DFT results

With rSCAN, we obtain for Al substituting for Ni in LuNi2B2C [I4/mmm] (25% Al) a density of states within about 0.4 eV of the Fermi energy of 0.319 states/eV per atom.

With LDA, we obtain for Li8Cd4Sn3Pd [Pm-3m, cubic] a density of states within about 0.4 eV of the Fermi energy of 0.300 states/eV per atom.

Calculations on a neutral H interstitial defect (H_i) in CoNiSi4 [P4/mmm, tetragonal] (24-atom simulation cell) with PBEsol yield a density of states within about 0.4 eV of the Fermi energy of 0.161 states/eV per atom.

Calculations on In2NAs [R3m, rhombohedral] with r²SCAN yield a density of states within about 0.4 eV of the Fermi energy of 0.157 states/eV per atom.

With PBEsol, we obtain for fcc Ru a density of states within about 0.4 eV of the Fermi energy of 1.061 states/eV per atom.

Calculations on BaMg14Ga [Amm2] with PBEsol yield a density of states within about 0.4 eV of the Fermi energy of 0.490 states/eV per atom.

Calculations on NbMoB4 [Pmmm, orthorhombic] with PBEsol yield a density of states within about 0.4 eV of the Fermi energy of 0.408 states/eV per atom.

Calculations on Bi on the Nb site (Bi_Nb) in Nb2CN [P-3m1, trigonal] (+2% (0001) epitaxial strain, dopant fraction 1/18) with PBEsol yield a density of states within about 0.4 eV of the Fermi energy of 0.378 states/eV per atom.